When a NH2-treated Si dangling bond (N3 back-bonded) near the Si3N4/GaN interface on the polar faces (1.0 Å into the amorphous Si3N4 from interface 2, the N face, (000-1), of GaN against Si3N4) is calculated with r2SCAN meta-GGA (remark: one site in one model; the site was built around H, so may be tight; a lower structure may be missing; not checked against measurements), the passivation reaction energy (negative if exothermic) exchanging atoms with N2 molecules and H2 molecules (Fermi level at mid-gap of GaN) is -1.62 eV and the passivation reaction energy (negative if exothermic) from NH3, releasing 1/2 H2 (Fermi level at mid-gap of GaN) is -0.63 eV. We ran transition-state theory on HSE06-D3(BJ)//r²SCAN+rVV10 on the etch step H2O2(g) → H2O (near the surface, with no covalent bond to it) + O (on a further Si and a further Si), with the surface's Si-Si parted (the first reaction of H2O2 near the Si-Si dimer bond of (*Si)2(*SiH)SiH; biaxially strained by -2%) on silicon (100) surface in the 2×1 reconstruction with one hydrogen atom at each end of every dimer (1.14 nm² cell) (remark: r2SCAN+rVV10 missed its lab check on barriers; another bond may react more easily) and found that its log10 of the rate of crossing the barrier in s⁻¹ (from the gas at 1 Torr, per free site, 25 °C) is -14.1, its log10 of the rate of crossing the barrier in s⁻¹ (from the gas at 1 Torr, per free site, 250 °C) is -7.1, its log10 of the rate of crossing the barrier in s⁻¹ (from the gas at 1 Torr, per free site, 600 °C) is -3.2, its log10 of the rate constant of crossing the barrier in s⁻¹ (from the adsorbed state, 25 °C) is -7.4 and its log10 of the rate constant of crossing the barrier in s⁻¹ (from the adsorbed state, 250 °C) is 0.6. When the etch step (*N)2Si(OH)2 + H2O(g) + H2O(g) → (*N)Si(OH)3 + *NH + H2O(g) (H2O breaking the Si-N back bond, with a second H2O as the proton's relay; once the site has reacted with 1 H2O; the site also has a dative bond to *NH2) on β-Si3N4(0001) with 6.0 × 10¹⁴ NH2/cm² and 6.0 × 10¹⁴ NH/cm² (1.50 nm² cell) is calculated with RPBE//r²SCAN+rVV10 (remark: not checked against measurements; other bonds change too), the reaction energy (from the separated reactants to the separated products, at the best site found) is -1.49 eV. When the Si_Ga–V_As complex in zinc-blende GaAs (in its lowest form at each charge) is calculated with DD-r²SCAN (remark: the pair may not be bound), the lowest principal value of the elastic dipole (positive if it expands the crystal) (charge +2, Fermi level at the valence band top) is 1.6 eV, the middle principal value of the elastic dipole (positive if it expands the crystal) (charge +2, Fermi level at the valence band top) is 1.6 eV and the highest principal value of the elastic dipole (positive if it expands the crystal) (charge +2, Fermi level at the valence band top) is 2.5 eV. When Sc_Si in 4H-SiC [P6_3mc] (4H polytype, charge 0, spin 1/2, on the quasi-cubic site of Si, about Cs symmetry, nucleus: C with 4 Si at 1.87 to 1.89 Å, 2.95 Å from the atom with the most spin, mean of 2 alike) is calculated with HSE06 hybrid DFT, the isotropic ¹³C hyperfine coupling a is 3.01 MHz, the axial ¹³C hyperfine coupling b (A∥ = a + 2b) is 2.15 MHz, the net spin on the atom (in its Voronoi cell) is 0.016 electrons, the net s spin on the atom (in its PAW sphere) is 0.001 electrons and the net p spin on the atom (in its PAW sphere) is 0.009 electrons. When the etch step *OH + *OH → *O + H2O(g) (H2O forming from OH and a neighbouring OH; once the site has reacted with 2 HCl) on pristine (1-102) facet of α-Al2O3 (1.22 nm² cell) is calculated with RPBE//r²SCAN+rVV10 (remark: not checked against measurements; the initial surface may have a lower form), the reaction energy (to the separated products) is 2.76 eV and the reaction energy (to the adsorbed products, before desorption) is 1.21 eV. When the elementary step HCN* → CN* + H* on the Si-terminated (110) surface of Mo3Si at a preadsorbed Si coverage of 17.7 nm⁻² (1.35 nm² cell) is calculated with harmonic transition-state theory on RPBE//rev-vdW-DF2 (remark: the surface itself rearranges; the search may have missed a lower arrangement of the layer; the saddle is mainly another motion than the bond's breaking), the log10 of the forward rate constant in s⁻¹ (200 °C) is 2.7, the log10 of the forward rate constant in s⁻¹ (300 °C) is 4.9, the log10 of the forward rate constant in s⁻¹ (400 °C) is 6.4 and the log10 of the reaction probability per collision from the gas (300 °C) is -7.3. We ran HSE06 (partly with r²SCAN force constants) + T-matrix and Boltzmann transport on Cl on O's site in rutile SnO2 [P42/mnm] (charge +1, no free-carrier scattering, 1e20 defects/cm³) (remark: the same calculation in r2SCAN missed its lab check on dopants that give free carriers; the defect's scattering is probably a little low; rough, as an atom is too loosely held to be harmonic) and found that its lattice thermal conductivity at 300 K (perpendicular to c) is 33.1 W/(m K) and its lattice thermal conductivity at 300 K (along c) is 49.2 W/(m K). We ran r²SCAN with half a core hole on an O atom (neighbours Ga at 1.84 Å (which has 4 O), Ga at 1.89 Å (4 O), Ga at 1.93 Å (4 O)) in amorphous Ga2O3 (defect-free, quenched sample 7, 1 eV broadening, energy scale calibrated to ZnO's measured peak) (remark: such values missed their lab check; a learned potential made the glass) and found that its onset of the O K-edge absorption (where the cross-section reaches 0.25 Mb) is 533.03 eV, its centroid of the O K-edge absorption (over 528 to 548 eV) is 539.40 eV, its peak energy of the O K-edge absorption (1st of 3 peaks) is 534.6 eV, its peak energy of the O K-edge absorption (2nd of 3 peaks) is 538.5 eV and its peak energy of the O K-edge absorption (3rd of 3 peaks) is 543.8 eV. When W_i in WSi2 [I4/mmm] is calculated with PBEsol + transition-state theory with r²SCAN vibrations (remark: the same calculation in r2SCAN missed its lab check on diffusion in compounds; its lowest form is W on Si's site plus Si interstitial; a lower path may exist), the log10 of the defect's own diffusion coefficient in cm²/s at 300 °C (in the basal plane) is -15.3. We ran one-shot HSE06 on r²SCAN+rVV10 orbitals and geometries on an unsupported (100) film of bct (P42/mnm) ZnO, 6 cation layers thick (indexed on a 5.5 × 5.5 × 3.3 Å cell, 2×1 cell, with 2 HF taken up on each face per 36 Å² cell) (remark: not checked against measurements; sensitive to the arrangement of H; the k-mesh can miss a band edge) and found that its ionisation energy (mean of both faces) is 8.26 eV, its electron affinity (mean of both faces) is 5.35 eV and its calculated band gap (counting any surface states) is 2.91 eV. When GaAlAs2 (P-4m2) with C on 3.12% of the Ga sites (3.4×10²⁰ cm⁻³) (ordered alloy, periodic array of neutral dopants, at the undoped r2SCAN lattice, no spin-orbit coupling) is calculated with r2SCAN meta-GGA (remark: not checked against measurements; one dopant per cell can't show mixed charge states), the number of free carriers per dopant in the host's bands is 0.00.